splitting of adsorbed O₂ into 2 adsorbed oxygen atoms on the ruthenium (0001) surface carrying 5.9 C₂H₅ species per square nanometer, in-plane cell area 1.02 nm²
functional: rev-vdW-DF2
remark: not checked against measurements; an adsorbed state may be short-lived
ΔE_rxn (species adsorbed separately): -3.91 eV